First-principles data

| compound | space group | case | theory | remark | result |
|---|---|---|---|---|---|
| As2 Ga5 P2 Sb1 | Imm2 | - | DFT (LDA) | - | theoretical band gap Eg 0.45 eV |
| Cr1 S2 Se2 Ta1 | P3m1 | - | rev-vdW-DF2 | - | average volume per atom 19.0 Å3/atom |
| InGaAlN3 | P3m1 | - | DFT (PBEsol) | - | average electron effective mass 0.15 m_0 |
| Cu1 O2 Sn1 | P4mm | - | PBE+D3(BJ) | - | a 3.830 Å; mass per unit volume 5.718 g/cm3; mean nearest-neighbour (NN) spacing 2.025 Å; minimum distance from O to its nearest neighbors 1.947 Å; distance from oxygen to the furthest atom in its first coordination sphere 1.947 Å |
| Ga1 Ti2 | P63/mmc | +2% uniaxial strain along [11-20], other dimensions held | PET-OMat-S (machine-learned potential) | - | strain energy 3.913 meV per atom; uniaxial stress (tension positive) 3.789 GPa |
| F6 Pb1 Rb2 Sn1 | P4/mmm | - | mBJ | - | directionally averaged hole effective mass (harmonic mean) 0.366 m_0 |
| Cd2SeTe | P3m1 | +1.5% biaxial strain in the (0001) plane | PBE+D3 | - | strain energy 2.674 meV per atom; average of the two in-plane principal stresses (tension taken as positive) 1.024 GPa |
| Cr1 Hf4 N5 | I4/m | - | MS2 | doubtful: the cells may be in different spin or electronic states, so their differences needn't come from the stated change | magnetic moment 0.18 μB/atom |
| TaS2 | - | sheet, +2% biaxial strain in its plane | DFT (PBEsol) | without LO-TO splitting | highest phonon wavenumber at q = 0 (without LO–TO splitting) 388 cm⁻¹ |
| CdI2-type magnesium iodide | - | -1.2% biaxial strain in the (0001) plane | PBE+D3(BJ) | - | average electron effective mass 0.46 m_0 |
| Bi2 Ge1 Sb2 Te7 | P3m1 | +0.75% shear strain between [1-100] and [0001] | DFT (PBEsol) | - | theoretical min. direct gap 0.269 eV |
| CuO2 (copper peroxide) | Cmcm | - | vdW-DF | - | theoretical band gap Eg 0.00 eV |